Calculated properties

[optB88-vdW] monoclinic SbAs3S4Te2 in Cm, monoclinic: computed electronic band gap = 0.6 eV
[DFT (LDA)] tetragonal K2TeAt6 in I4/m, tetragonal: electron effective mass m* = 0.48 mₑ
[hybrid DFT (HSE06)] cubic TiMo4Cu in F-43m, cubic (remark: doubtful: it includes the strain energy of another functional's geometry): formation energy = 0.5 eV atom⁻¹
[DFT (r2SCAN)] orthorhombic Nb3MoSi2 in Fmm2, orthorhombic: electronic density of states near the Fermi level (within about 0.2 eV) = 0.807 states/eV per atom
[vdW-DF-cx] LuRu2GeSi in I4mm (remark: doubtful: it includes the strain energy of another functional's geometry): formation energy = -0.7 eV atom⁻¹
[hybrid DFT (HSE06)] monoclinic Cs4IrS4 in C2/m, monoclinic (remark: not the ground state): formation energy = -0.8 eV atom⁻¹
[PET-MAD-S 1.6 (machine-learned potential)] tetragonal Zr3MoC4 in I4/mmm, tetragonal: bulk modulus B = 233 GPa
[DFT (LDA)] TaRuCoPt in Pmmm: computed electronic band gap = 0.0 eV
[PET-MAD-S 1.6 (machine-learned potential)] rhombohedral KAg2BiCl6 in R-3, rhombohedral: V/N = 31 Å³/atom
[MS-B86bl] FeAu9Zn2 in P4/mmm: net magnetic moment μ = 0.3 μ_B/atom
[DFT-PBEsol] rhombohedral In2Ga5As5Sb2 in R3m, rhombohedral: formation energy = -0.2 eV atom⁻¹
[DFT (r2SCAN)] Pt3Cu2Zn3 in Immm: calculated density = 13.87 g/cm^3, average nearest-neighbor distance ⟨dNN⟩ = 2.549 Å, lattice parameter a = 2.908 Å, length of lattice vector b = 4.306 Å, c lattice constant = 17.37 Å, ⟨dNN⟩ (Pt site, 14-fold coordination) = 2.787 Å